bare ZrN(100), ordered monolayer of the thiol C18H38S (R-SH → RS* + ½ H2, R = octadecyl), 3.18 molecules per nm², 1 per cell by BEEF-vdW on rev-vdW-DF2 geometries (remark: not checked against measurements) -> ΔE_rxn per molecule (vs uncoated surface + gas, negative if favourable) -2.71 eV, work function of the bare surface 2.71 eV
bare Ni(111) substrate, ordered monolayer of the alcohol C4H10O (R-OH → RO* + ½ H2, R = butyl), Γ = 3.85 molecules nm⁻², 1/cell by r2SCAN+rVV10 on rev-vdW-DF2 geometries (remark: not checked against measurements) -> ΔE_rxn per molecule (vs uncoated surface + gas, negative if favourable) -1.18 eV, work function of the bare surface 5.01 eV
bare Rh(111) substrate, ordered monolayer of the alkyne C20H38 (R-C≡CH → RCC* + ½ H2, R = octadecyl), Γ = 4.02 molecules nm⁻², 1/cell by rev-vdW-DF2 (remark: not checked against measurements) -> ΔE_rxn per molecule (vs uncoated surface + gas, negative if favourable) -3.57 eV, area-normalized reaction energy with respect to the uncoated substrate and the vapor (negative values favorable) -14.3 eV/nm², work function of the bare surface 5.47 eV
uncoated AlN(10-10) substrate, ordered monolayer of the thiol C11H24OS (R-SH → RS* + H*, R = 11-hydroxyundecyl, H* on a surface anion), Γ = 2.59 molecules nm⁻², 2/cell by rev-vdW-DF2 (remark: not checked against measurements) -> ΔE_rxn per molecule (vs uncoated surface + gas, negative if favourable) -3.92 eV, area-normalized reaction energy with respect to the uncoated substrate and the vapor (negative values favorable) -10.2 eV/nm²